transition-state theory on rev-vdW-DF2//r2SCAN+rVV10 (no better than guessing on published processes) gives the initial uptake of bis(cyclopentadienyl)ruthenium after the inhibitor aniline (100 Pa; a full layer wherever it stays) on clean Ru(0001) compared with amorphous SiO₂ with an OH density of 4.1 nm⁻² (precursor at 10 Pa) (remark: this method missed its lab check on sticking probabilities; first steps on ideal surfaces, not a film's selectivity; one patch of a glass that a learned potential made; the slab has a lower form; this approach missed its lab check on selectivity; uptake on Ru(0001) may be too high) a log10 of the Ru(0001)/SiO₂ uptake rate ratio at 150 °C of 17.9, a log10 of the Ru(0001)/SiO₂ uptake rate ratio at 250 °C of 13.7 and a log10 of the Ru(0001)/SiO₂ uptake rate ratio at 350 °C of 10.8.